GGA-PBEsol gives FeCo5Al4 (P4/mmm) (at 15 GPa) a (V − V0)/V0 of -6.437 %.

r2SCAN+D3(BJ) gives Sn4Ta4TeSe3 (I4mm, no. 107) (+1% equibiaxial strain in (001)) a density of states N(E) averaged over approximately EF ± 0.4 eV of 0.387 states/eV per atom, an E(ε) − E(0) of 2.402 meV/atom and a mean biaxial stress (tension positive) of 1.698 GPa.

GGA-PBEsol gives Fe2CuAl2Ga (I4/mmm) (remark: doubtful) an electron spin polarization in an energy window around EF of -6.61 %.

r2SCAN+D3(BJ) gives V5S4Se6 (P3m1) (-1.2% uniaxial strain along [1-100]) an atomic volume of 18 Å³ per atom.